amorphous InGaZnO4, Zn atom (bonded to 5 O; to 6 O without the defect; 2.35 Å from the defect) at an O vacancy (charge +2; the missing O was bonded to 1 In, 2 Ga and 1 Zn; nearest metals In at 2.3 Å, Zn at 2.3 Å, Ga at 2.4 Å, Ga at 2.7 Å and Ga at 2.9 Å)
functional: r²SCAN
remark: such values missed their lab check; a learned potential made the glass; includes a lasting rearrangement of the glass
⁶⁷Zn NQCC (C_Q): 15.7 MHz
EFG tensor asymmetry: 0.25

zinc blende GeSi, substitutional vanadium impurity at the germanium site, ordered model, charge -1, 2 unpaired electrons, no free-carrier scattering, 1e20 defects/cm³
functional: PBEsol (partly with r2SCAN force constants) + T-matrix and Boltzmann transport
remark: the same calculation in r2SCAN missed its lab check on dopants that give free carriers; leaves out scattering by the defect's spin or reorientation; from a small supercell, whose images affect the defect strongly; the real, disordered material conducts heat much less well
lattice thermal conductivity suppression (1 − κL/κL,0) at 300 K: 58 %
excess thermal resistivity at 300 K: 13 m K/kW

pair of identically oriented InSe monolayers undergoing interlayer slip from AbbA BccB to AbbA CaaC stacking, under a vertical pressure of 1 GPa, sites lettered from the bottom, anions in capitals
functional: LDA
remark: not checked against measurements
monolayer C11^2D: 57.5 N/m
monolayer C12^2D: 16.5 N/m

Si(100)-(2×1), with one H on each dimer atom, etch step (*Si)SiH3 → *SiH + SiH2(g) (SiH2 leaving; once the site has reacted with 2 H2), 1.18 nm² cell
functional: HSE06-D3(BJ)//r2SCAN+rVV10 with a ωB97M-V cluster correction
remark: r2SCAN+rVV10 missed its lab check on desorption; may include the relief of strain in an etched pit
reaction energy ΔE with the products at infinite separation: 2.57 eV

aqueous cleavage of the Si-H bond of SiH(SiH3)2-H (a cluster model of silicon) by HF with HCl, 3 further explicit waters, etchant at 1 mol/L, its parts already together, direct path with no adduct
functional: ωB97M-V/SMD//B3LYP-D4
remark: this method missed its lab check
Gibbs free energy of the reactant complex relative to the separated reactants at 25 °C: 28.7 kJ mol⁻¹
Gibbs free energy of activation for Si–F bond formation, Si–H bond cleavage and 3 H transfers at 25 °C relative to the separated reactants: 95.9 kJ mol⁻¹
Gibbs free energy of the product complex relative to the separated reactants at 25 °C: -46.2 kJ mol⁻¹

wurtzite aluminum nitride in P63mc, substitutional yttrium impurity at the aluminum site paired with an aluminum vacancy, net spin 2 μB at charge +1 and 3 μB at charge 0, in a metastable form at charge +1
functional: HSE
remark: the same atoms are lower as another defect; may be a broken-symmetry spin state; the spin is unsure; from an extrapolated curve; such barriers missed their lab check, and real ones can be far lower
classical thermal barrier for hole capture from the 1D configuration-coordinate model, starting charge state 0: 0.00 eV

the gas-phase dissociative electron attachment e⁻ + AlMePh → AlPh + CH3⁻
functional: ωB97M-V//ωB97X-D3(BJ)
remark: not checked against measurements
thermochemical reaction threshold ΔE(0 K): 1.72 eV

gas-phase dissociative ionization e⁻ + GaBr3(PMe3) → GaBr2(PMe3) + Br⁺ + 2 e⁻
functional: PBE0-D3(BJ)//ωB97X-D3(BJ)
remark: not checked against measurements
thermochemical reaction threshold ΔE(0 K): 15.58 eV

SiO2 (amorphous, 4.1 surface OH per nm²), O atom (in C8H20HfO4; bonded to C and Hf; one of 3 alike) of reacted Hf(OEt)4 (split into C6H15HfO3 (on O) and C2H5O (on Si)), coverage 0.34 per nm²
functional: r2SCAN ΔSCF on r2SCAN+rVV10 geometries
remark: its lab check passed, but had no case like this; one small patch, and a learned potential made the glass; the surface is metastable, as it has a lower form; other products may be lower
O 1s binding energy (referenced to the vacuum level of the adsorbate-free surface, calibrated to one measured line): 536.29 eV
ΔBE(O 1s) vs. the substrate peak: -1.92 eV
O 1s core-level shift excluding final-state screening, relative to the same line of the substrate: -1.44 eV
O 1s core-level shift from the substrate line (final-state part only): -0.48 eV

amorphous oxide of Ga and Zn in the atomic ratio 1:2, O atom (bonded to 1 Ga and 3 Zn at 1.85 to 2.26 Å), defect-free, quenched sample 2
functional: LAK on r2SCAN geometries
remark: such values missed their lab check; a learned potential made the glass
¹⁷O quadrupole coupling constant (C_Q): 2.18 MHz

CH3CHC(C)O* dissociation to CH2CHC(C)O* + H* at the (321) surface of molybdenum
functional: rev-vdW-DF2
remark: this method missed its lab check
forward activation barrier from the adsorbed reactant: 0.38 eV

amorphous Al2O3 with 7.2 OH per nm², etch step *Al + *OH + HCl(g) → *Al-Cl + H2O(g) (HCl turning OH into H2O), 1.11 nm² cell
functional: r2SCAN+rVV10
remark: not checked against measurements; a higher saddle may lie on the way; one patch of a glass that a learned potential made; the saddle covers only a later part of the step; the saddle covers only part of the step; the surface is metastable, as it has a lower form
backward barrier from the adsorbed product state: 0.30 eV

graphite(0001) surface, one impact of a neutral 30 eV Ar atom, incident along the normal, on a line that passes 0.70 Å from C at the top and 0.72 Å from C at the top, slab at 0 K, depths below the host's highest atom, negative above it
functional: r2SCAN molecular dynamics
remark: one trajectory, not a mean
slab KE at t = 71 fs: 9.08 eV
slab KE at t = 96.4 fs: 13.50 eV
slab KE at t = 118 fs: 13.15 eV
slab KE at t = 137.3 fs: 15.63 eV
slab KE at t = 156.9 fs: 14.80 eV
slab KE at t = 198.5 fs: 10.43 eV

Pca2₁ Hf0.5Zr0.5O2 with 3.12% Ta on cation sites and 1.56% N on anion sites, stress-free, one quasi-random Zr16Hf15TaO63N cell, uniform polarization reversal with the polar and spacer layers swapping roles
functional: r2SCAN+rVV10
remark: this method missed its lab check; another path to the same state is lower; real films switch at far lower fields
intrinsic coercive field from the maximum slope of the switching path, forward: 15.8 MV/cm
intrinsic coercive field for backward switching, from the steepest slope of the energy path: 15.2 MV/cm

AlHCl2* dissociation to AlHCl* + Cl* at the (111) surface of nickel
functional: rev-vdW-DF2
remark: DFT didn't follow the whole path
Al-Cl bond length in the transition state (breaking bond): 2.39 Å
magnitude of the imaginary frequency at the transition state in the rigid-slab approximation: 18 cm⁻¹
net Bader charge of the adsorbate at the transition state: 0.13 e
ZPE difference between transition state and initial state: -0.01 eV

reaction Ti(N(CH3)2)2(CH3)Cl* → Ti(N(CH3)2)2Cl* + CH3* on Al-terminated Al3Ti(110)
functional: harmonic transition-state theory on rev-vdW-DF2
remark: this method missed its lab check on barriers
log10(k1/s⁻¹), forward step, T = 200 °C: 8.4
log10(k1/s⁻¹), forward step, T = 300 °C: 9.3
log10(k1/s⁻¹), forward step, T = 400 °C: 9.9
log10(k_rev/s⁻¹) at 300 °C, per site at unit coverages: 5.5

gaseous InF(NH2)⁻, singlet, anion of: amidofluoroindium
functional: ωB97X-D3(BJ)
In–F interatomic distance: 2.094 Å
In–N interatomic distance: 2.139 Å
angle F-In-N: 92 °

dissociation of adsorbed CH3CNCH2 into adsorbed CH3CNCH and H on the Al/Ir-terminated IrAl(110) surface
functional: rev-vdW-DF2
remark: this method missed its lab check
forward activation barrier from the adsorbed reactant: 0.46 eV

Ir (iridium) in Fm-3m, in tension along [100], other stresses relaxed
functional: RPBE
remark: not checked against measurements; in r2SCAN an instability sets in before the peak
critical engineering strain εc at peak tensile stress: 22.5 %

interfacial Mn in the Ru(0001)/Ti-TiN(111) coincidence interface (Ti-terminated TiN), one solute atom per 1.01 nm², matched at 16:13 surface cells, rotated by 13.9°, TiN strained by 0.3% and 0.3%
functional: RPBE
remark: not checked against measurements; an idealized interface, with no sites tried inside the TiN
solute binding energy at the most stable site relative to a substitutional site in bulk Ru, negative if bound: -0.10 eV

Ge(SiH3)F2-H + HF (Ge-H cleavage in water, SiGe cluster model), 3 further explicit waters, etchant at 1 mol/L, associative path
functional: B3LYP-D4/C-PCM
remark: this method missed its lab check; ωB97M-V's barriers for Ge and SiGe are far above those from measured etch rates
free energy rise between the two structures that determine the ωB97M-V barrier (25 °C): 124.1 kJ mol⁻¹

gaseous CBrI, name: bromoiodomethylene
functional: B2GP-PLYP-D3(BJ)//ωB97X-D3(BJ)
remark: not checked against measurements
VEA: 1.74 eV
adiabatic electron affinity EA_ad: 2.10 eV
vertical detachment energy of the anion: 2.31 eV

cubic yttria in Ia-3, substitutional silicon impurity at the yttrium site, in its lowest form at each charge
functional: HSE
remark: the supercell may bias an open shell's anisotropy; not checked against measurements
(dE_f/dε_∥)_min over orientations, (001) biaxial strain, tension positive, q = +2, EF = E_VBM: 50 meV/%
maximum dE_f/dε over defect orientations for biaxial tensile strain in the (001) plane, q = +2, EF at the VBM: 119 meV/%
dE_f/dε for uniaxial stress ∥ [110] (ε > 0 in tension, q = +2, EF = E_VBM, min. over orientations): 15 meV/%
upper limit over orientations of the formation energy vs. tensile strain slope, uniaxial stress along [110], charge +2, Fermi energy at the valence band edge: 74 meV/%

surface reaction NH3(ads) + Cl(ads) → NH2(ads) + HCl(ads) on Al/Sc-terminated Al3Sc(111)
functional: RPBE//rev-vdW-DF2
remark: not checked against measurements
reaction energy E_rxn, non-interacting separate adsorbates: 1.39 eV

amorphous In-Ga-Zn oxide (In:Ga:Zn = 3:1:1), In atom (bonded to 5 O; 3.83 Å from the defect) at an O vacancy (charge 0; the missing O was bonded to 3 In and 1 Ga; nearest metals In at 2.1 Å, In at 2.1 Å, Ga at 2.2 Å, In at 2.4 Å and In at 2.6 Å)
functional: HSE06 on r2SCAN geometries
remark: such values missed their lab check, which had only other elements; a learned potential made the glass; it may ionize in a larger cell
¹¹⁵In NMR quadrupolar coupling parameter C_Q: 211 MHz

α-AlF3(01-12) with one extra AlF3 formula unit, added Al atom (originally bonded to 5 F) carrying 1 NMe2 (the surface has 1 F fewer), 1.92 nm² cell
functional: r2SCAN+rVV10
Bader charge of the Al atom: 2.61 e
sum of the Bader charges of the ligands: -0.76 e
displacement of the Al atom toward the vacuum: 0.00 Å
shortest Al–surface bond length: 1.84 Å
residual coordination number of the Al atom to the surface: 3

hexagonal lanthana, substitutional gadolinium impurity at the lanthanum site
functional: HSE
remark: the carriers may be the host's own
ZPL position for hole capture by a center of charge -1: 4.97 eV
relaxation energy for hole capture in charge state -1: 0.88 eV
average vibrational quantum for hole capture by a center of charge -1: 52 meV
Huang–Rhys factor (lower bound) for hole capture in the -1 charge state: 17.1
classical activation energy for non-radiative capture of a hole by the defect with charge -1: 4.74 eV
peak emission energy Eem for hole capture at charge -1 (if radiative): 4.09 eV

tetragonal polymorph of ZrO2 (P42/nmc) with cerium replacing 37.5% of the host cations, stress-free, one quasi-random Zr20Ce12O64 cell
functional: r2SCAN+rVV10
volume per cation: 35.99 Å3

IrSi in Pnma, 0.2 at.% excess Ir
functional: r2SCAN + dilute-defect thermodynamics
remark: this method missed its lab check on diffusion in compounds; the perfect crystal would probably distort at 0 K; a lower path may exist; the crystal distorts easily, so it may depend on the cell; may not be converged with the cell's size
effective activation energy of Ir vacancy diffusion along the c axis at 300 °C (formation + migration): 5.84 eV
effective activation energy of Si vacancy diffusion along the c axis at 300 °C (formation + migration): 2.49 eV
total effective activation energy Qc for diffusion parallel to the c axis by the Ir antisite/vacancy defect pair at 300 °C, sum of formation and migration terms: 2.10 eV
total effective activation energy Qc for diffusion parallel to the c axis by the Si antisite/vacancy defect pair at 300 °C, sum of formation and migration terms: 11.07 eV
effective activation energy for divacancy-mediated diffusion along the c axis at 300 °C (formation + migration): 5.15 eV
Q_eff (Ir interstitial, ∥ c, 300 °C), formation plus migration: 3.21 eV

gaseous SiH2ClI, name: chloroiodosilane
functional: ωB97X-D3(BJ)
angle H-Si-I: 109 °

reaction Rh(acac)(cod)* → Rh(acac)* + cod* on Rh(111) precovered with 2.5 CH3 per nm², 1.57 nm² cell, acac: acetylacetonate, cod: 1,5-cyclooctadiene
functional: harmonic transition-state theory on RPBE//rev-vdW-DF2
remark: the layer rearranges into a higher form than its reference, and a lower one may exist; the search may have missed a lower arrangement of the layer; DFT didn't follow the whole path; may be too fast, as any rise to the separated fragments isn't counted; the reactant is unbound in this method, so this means little
log10(k1/s⁻¹), forward step, T = 200 °C: -6.0
log10(k1/s⁻¹), forward step, T = 300 °C: -2.4
log10(k1/s⁻¹), forward step, T = 400 °C: 0.0

BC3Lu3 in Cmcm, r2SCAN structure, axes a < b < c
functional: HSE06 + Boltzmann transport with a constant relaxation time
remark: the same calculation in r2SCAN missed its lab check on Hall coefficients for a constant mean free path
295 K ordinary Hall coeff. (low field, B along a, − for electrons, + for holes): -27.6 ×10⁻¹⁰ m³/C
ordinary low-field Hall coefficient RH for B ∥ b at 295 K (negative for electrons): -28.9 ×10⁻¹⁰ m³/C
RH (ordinary, B → 0, B ∥ c, T = 295 K, negative if electron-like): 56.2 ×10⁻¹⁰ m³/C
directional mean of the ordinary Hall coefficient for ωcτ ≪ 1 at 295 K (RH < 0 for electrons): -0.096 ×10⁻¹⁰ m³/C